First-principles data

Calculations on [VOCl<sub>2</sub>(OH)<sub>2</sub>]2- (solvent: water) (trigonal bipyramidal, doublet) with B3LYP-D4/C-PCM with 12 explicit outer waters yield a ⟨d(V–Cl)⟩ of 2.441 Å, a mean V=O distance of 1.633 Å, an average V–O distance to the hydroxo ligands of 1.895 Å, a number of hydrogen bonds accepted from the solute by outer-shell water molecules of 0.00 and a hydrogen-bond number N<sub>HB</sub> (donor: outer waters, acceptor: solute) of 8.
With B3LYP-D4/C-PCM with 12 explicit outer waters, we obtain for [VCl<sub>2</sub>(OH)(H<sub>2</sub>O)<sub>3</sub>] in water (geometry: octahedral, multiplicity: 3) a ⟨d(V–Cl)⟩ of 2.464 Å, an average V–O distance to the hydroxo ligands of 1.852 Å, an average V–OH₂ bond length of 2.084 Å, a number of hydrogen bonds accepted from the solute by outer-shell water molecules of 6 and a hydrogen-bond number N<sub>HB</sub> (donor: outer waters, acceptor: solute) of 5.
Calculations on [VCl(H<sub>2</sub>O)<sub>5</sub>]⁺(aq) (oct., spin mult. 4) with B3LYP-D4/C-PCM with 12 explicit outer waters yield a ⟨d(V–Cl)⟩ of 2.565 Å, an average V–OH₂ bond length of 2.169 Å, a number of hydrogen bonds accepted from the solute by outer-shell water molecules of 10 and a hydrogen-bond number N<sub>HB</sub> (donor: outer waters, acceptor: solute) of 6.
Calculations on aqueous [VCl(OH)2(H2O)3] (octahedral, triplet) with B3LYP-D4/C-PCM with 12 explicit outer waters yield a ⟨d(V–Cl)⟩ of 2.485 Å, an average V–O distance to the hydroxo ligands of 1.903 Å, an average V–OH₂ bond length of 2.124 Å, a number of hydrogen bonds accepted from the solute by outer-shell water molecules of 7 and a hydrogen-bond number N<sub>HB</sub> (donor: outer waters, acceptor: solute) of 6.
With B3LYP-D4/C-PCM with 12 explicit outer waters, we obtain for [VOCl(OH)<sub>2</sub>(H<sub>2</sub>O)]⁻ in aqueous solution (trigonal bipyramidal, doublet) a ⟨d(V–Cl)⟩ of 2.412 Å, a mean V=O distance of 1.624 Å, an average V–O distance to the hydroxo ligands of 1.899 Å, an average V–OH₂ bond length of 2.059 Å, a number of hydrogen bonds accepted from the solute by outer-shell water molecules of 3 and a hydrogen-bond number N<sub>HB</sub> (donor: outer waters, acceptor: solute) of 7.
Calculations on [VOCl<sub>2</sub>(OH)(H<sub>2</sub>O)<sub>2</sub>] in water (octahedral, S = 0) with B3LYP-D4/C-PCM with 12 explicit outer waters (remark: a species may have a lower form) yield a ⟨d(V–Cl)⟩ of 2.357 Å, a mean V=O distance of 1.577 Å, an average V–O distance to the hydroxo ligands of 1.738 Å, an average V–OH₂ bond length of 2.190 Å, a number of hydrogen bonds accepted from the solute by outer-shell water molecules of 5 and a hydrogen-bond number N<sub>HB</sub> (donor: outer waters, acceptor: solute) of 2.